Calculated properties

Within rev-vdW-DF2 on r2SCAN+rVV10 geometries, one V atom on an ideal, vacancy-free GaS ML membrane (freestanding) (remark: not checked against measurements; assumes that the spin changes freely) is found to have an out-of-plane migration barrier through the layer, starting at the deepest site of 1.39 eV.

Within ωB97M-V without VV10//ωB97X-D3(BJ), gaseous SiCl2(thf) (name: dichloro(tetrahydrofuran)silicon) (remark: not checked against measurements) is found to have a mean static electronic polarisability of 16.4 Å^3.

the gas-phase ligand exchange MoF6 + SiH3N(CH3)2 → Mo(N(CH3)2)F5 + SiH3F was studied in PW6B95-D3(BJ)//ωB97X-D3(BJ) (remark: not checked against measurements), where its enthalpy of the singlet transition state relative to the separated reactants at 298 K equals -12.4 kJ/mol.

Within r2SCAN, a Zn atom (bonded to 4 O and 1 H; to 4 O without the defect; 1.82 Å from the defect) at interstitial H (charge -1; as H on metal; nearest metals In at 1.8 Å, Zn at 1.8 Å, In at 2.8 Å, Zn at 2.8 Å and Zn at 3.0 Å) in non-crystalline In–Ga–Zn oxide with [In]:[Ga]:[Zn] = 3:1:2 (remark: such values missed their lab check; a learned potential made the glass; usually not the lowest form at this charge; includes a lasting rearrangement of the glass) is found to have a ⁶⁷Zn quadrupole coupling constant (C_Q) of -23.8 MHz and a η (EFG) of 0.77.

the reaction NHN* → N2* + H* on Ru(10-15) was studied in RPBE//rev-vdW-DF2 (remark: not checked against measurements), where its reaction energy E_rxn, non-interacting separate adsorbates equals -0.26 eV.

Within r2SCAN, an O atom (bonded to 1 In and 3 Zn; 3.61 Å from the defect) at interstitial H (charge -1; as a hydroxyl; nearest metals Zn at 2.5 Å, In at 2.6 Å, In at 2.7 Å, Zn at 2.8 Å and In at 2.8 Å) in amorphous In-Zn oxide (In:Zn = 1:1) (remark: such values missed their lab check; a learned potential made the glass; it may ionize in a larger cell; metals trap two of the electrons, and in HSE06 such forms are almost never as stable as charge +1; includes a lasting rearrangement of the glass) is found to have a nuclear quadrupole coupling constant C_Q of ¹⁷O of -2.76 MHz and a η (EFG) of 0.85.

Within LAK on r2SCAN geometries, a Ga atom (neighbours O at 1.87, 1.88, 1.89, 1.96 and 1.98 Å; nearest metal Zn at 2.82 Å; 4.97 Å from the defect) at an O vacancy (charge +1; the missing O was bonded to 2 Ga and 2 Zn; nearest metals Ga at 1.8 Å, Zn at 2.0 Å, Zn at 2.3 Å, Ga at 2.4 Å and Ga at 3.6 Å) in amorphous InGaZnO4 (cooled at 3 K/ps) (remark: not checked against measurements; a learned potential made the glass; the isotropic part lacks core polarization; this form is never the stable one in HSE06) is found to have an isotropic component of the ⁶⁹Ga hyperfine coupling tensor of 59.4 MHz, a smallest-magnitude ⁶⁹Ga A-tensor principal value of 55.3 MHz, a ⁶⁹Ga hyperfine principal value (intermediate in magnitude) of 55.9 MHz and a principal ⁶⁹Ga HFCC (largest in magnitude) of 67.0 MHz.

Randomly placed Ir atoms on Si sites in IrSi in Pnma (3.0 per 100 lattice sites, or 6% of the Si sites, atoms at rest, averaged over directions) was studied in r2SCAN + Kubo-Greenwood on PBEsol geometries (remark: not checked against measurements; part may come from the host's own distortion; a cell changed shape, which a film might not allow), where its ρ_res equals 172 μΩ cm and its residual resistivity per unit defect concentration equals 57 μΩ cm per % of sites.

Within r2SCAN + Boltzmann transport, ScOs2 in P6_3/mmc (remark: this method missed its lab check; the mean free path is too short for Boltzmann transport to be reliable) is found to have an a-axis phonon-limited resistivity at 295 K of 104 μΩ cm, a ρ_ph along the c axis at 295 K of 36.5 μΩ cm and an orientationally averaged phonon-limited resistivity at 295 K of 64.3 μΩ cm.

Within r2SCAN+rVV10, monoclinic (P21/c) Hf0.5Zr0.5O2 with Sm on 18.8% of the cation sites and compensating vacancies on 4.69% of the O sites (stress-free, one quasi-random Hf13Zr13Sm6O61 cell) is found to have an average Born effective charge of Sm of 4.00 e, an average Born effective charge of Hf of 5.14 e, an average Born effective charge of Zr of 5.13 e and an average Born effective charge of O of -2.58 e.

amorphous indium gallium zinc oxide (In:Ga:Zn = 2:1:3 in atomic ratio) with interstitial hydrogen (structure 3, 162 atoms per cell, E_F = E_C, μ = ½E(H2)) was studied in HSE06 (relaxed in HSE06) (remark: a learned potential made the glass; not checked against measurements; includes a lasting rearrangement of the glass), where its defect formation energy at the lowest-energy site (q = -1, OH beside two trapped electrons) equals 0.20 eV.

The etch reaction ScF3(s) + Hacac(g) → ScF2(acac)(g) + HF(g) of bulk ScF3 in Pm-3m was studied in ωB97M-V//r2SCAN+rVV10 (remark: only r2SCAN+rVV10 has a lab check's verdict), where its net reaction energy per atom removed equals 2.82 eV.

the gas-phase dissociative ionization e⁻ + AlCl(NMe2) → Al(NMe2) + Cl⁺ + 2 e⁻ was studied in B2GP-PLYP-D3(BJ)//ωB97X-D3(BJ) (remark: not checked against measurements), where its thermochemical threshold at 0 K equals 16.22 eV.

Within transition-state theory on optB88-vdW//r2SCAN+rVV10 (no better than guessing on published processes), the initial uptake of (diisopropylamino)silane after the inhibitor aniline (100 Pa; a full layer wherever it stays) on bare Cu(111) versus methylated amorphous SiO2 (a model of SiOCH), with 2.8 Si-CH3 and 1.4 OH per nm² (precursor at 10 Pa) (remark: r2SCAN+rVV10 missed its lab check on sticking probabilities; first steps on ideal surfaces, not a film's selectivity; one patch of a glass that a learned potential made; the slab may have a lower form; this approach missed its lab check on selectivity; uptake on Cu(111) is rough; uptake on SiOCH is rough) is found to have an orders of magnitude by which uptake on Cu(111) is faster than on SiOCH at 150 °C of 0.7, an orders of magnitude by which uptake on Cu(111) is faster than on SiOCH at 250 °C of 1.8 and an orders of magnitude by which uptake on Cu(111) is faster than on SiOCH at 350 °C of 2.6.

the gas-phase reaction GaBr3(NMe3) → GaBr3 + NMe3 was studied in ωB97M-V//PBE0-D3(BJ) (remark: this method missed its lab check), where its BDE at 298 K equals 152.7 kJ/mol, its ΔG (298 K, 1 bar) equals 100 kJ/mol, its ΔG (500 K, 1 bar) equals 64 kJ/mol and its ΔG (700 K, 1 bar) equals 28 kJ/mol.

Interstitial H in zinc-blende GaAs in F-43m (charge 0, spin 1/2, about C3v symmetry, nucleus: Ga with 4 As at 2.44 to 2.46 Å, 5.86 Å from the atom with the most spin, mean of 3 alike) was studied in PBEsol on HSE06 geometries (remark: this charge is never the stable one; the isotropic part lacks core polarization), where its isotropic hyperfine parameter a(⁶⁹Ga) equals 120 MHz and its axial hyperfine coupling constant b of ⁶⁹Ga (with A∥ = a + 2b) equals 2.28 MHz.

Within rev-vdW-DF2, Ti(C2H4)F3 on Al-terminated Al3Ti(110) (remark: this method missed its lab check) is found to have a formation energy referenced to solid Ti and gas-phase CH4, HF and H2 of -4.52 eV.

a stack of MoS2, WS2 and WS2 (bottom to top) in AbA BcB AbA stacking (stacking order: bottom → top, anions: uppercase, in-plane lattices: strained to match) was studied in LDA (remark: not checked against measurements; the LDA lacks long-range dispersion), where its areal binding energy per interlayer interface equals 12.19 meV/Å^2.

Within ωB97M-V//ωB97X-D3(BJ), the gas-phase dissociation SiHEt⁻ → SiEt + H⁻ (remark: not checked against measurements) is found to have a dissociation energy at 0 K of 3.17 eV.

atomic Al adsorbed on Al-terminated θ-CuAl2(001) precovered with 10.9 Al per nm² (slab cell with a surface area of 1.46 nm²) was studied in r2SCAN+rVV10//rev-vdW-DF2 (remark: the same calculation in rev-vdW-DF2 missed its lab check on clean surfaces; an adsorbed state may be short-lived), where its E_f vs. bulk Al equals 0.00 eV and its change in adsorption energy relative to the clean surface (positive = weaker binding) equals -0.16 eV.

The Mg primary knock-on atom (PKA) in MgO in Fm-3m (PKA coordinated by 6 O, 184-atom supercell, 0 K, recoil direction [-0.1 0.11 -1], 8° from the direction to a bonded neighbor, impact parameter 0.3 Å with the O atom 2.1 Å ahead, single trajectory, PKA energy 97.2 eV) was studied in r2SCAN molecular dynamics, where its number of Mg lattice sites left unoccupied equals 0.00, its number of O lattice sites left unoccupied equals 1, its residual misplaced atom count (interstitial, shifted or anti-site) equals 2, its number of replacement atoms (excluding antisites) equals 3 and its final displacement of the primary knock-on atom equals 4.2 Å.

An O atom (bonded to 3 In at 2.02 to 2.09 Å) in In2O3 with an amorphous structure (undefected host, quenched structure no. 3) was studied in r2SCAN with semicore states (remark: such values missed their lab check; a learned potential made the glass), where its nuclear quadrupole coupling constant C_Q of ¹⁷O equals 5.13 MHz.

Within PBE0-D3(BJ), the gas-phase reaction HfCl4 → HfCl3 + Cl (remark: not checked against measurements) is found to have a ΔH_rxn at 298 K of 499.5 kJ/mol and a molar reaction entropy at 298 K, 1 bar of 144 J/(mol K).

Within r2SCAN + T-matrix and Boltzmann transport, S_O in beta-Ga2O3 in C2/m (1×10²⁰ cm⁻³ neutral defects on three-coordinate oxygen sites bonded to two octahedral gallium atoms) (remark: this method missed its lab check) is found to have a mode-averaged phonon scattering rate at 1.5 THz due solely to defect-induced mass disorder of 0.021 ns⁻¹, a mode-averaged phonon scattering rate at 2 THz due solely to defect-induced mass disorder of 0.075 ns⁻¹, a mode-averaged phonon scattering rate at 3 THz due solely to defect-induced mass disorder of 0.32 ns⁻¹, a mode-averaged phonon scattering rate at 4 THz due solely to defect-induced mass disorder of 3.1 ns⁻¹ and a mode-averaged phonon scattering rate at 6 THz due solely to defect-induced mass disorder of 12 ns⁻¹.